{"compound": "SrLa2Te4", "space_group": "I-42d", "method": "QSGW with the vertex", "QP energy gap at the vertex-corrected QSGW level [eV]": 2.21, "lowest direct QP bandgap (QSGW incl. vertex correction) [eV]": 2.21}
{"compound": "BeYKF₆", "space_group": "P2₁/m, no. 11", "method": "QSGW with the vertex", "QP energy gap at the vertex-corrected QSGW level [eV]": 14.08, "lowest direct QP bandgap (QSGW incl. vertex correction) [eV]": 14.12}
{"compound": "double perovskite La₂LiSbO₆", "method": "QSGW with the vertex", "QP energy gap at the vertex-corrected QSGW level [eV]": 7.46, "lowest direct QP bandgap (QSGW incl. vertex correction) [eV]": 7.75}
{"compound": "chalcopyrite CaGeN₂", "method": "QSGW with the vertex", "QP energy gap at the vertex-corrected QSGW level [eV]": 4.69, "lowest direct QP bandgap (QSGW incl. vertex correction) [eV]": 4.69}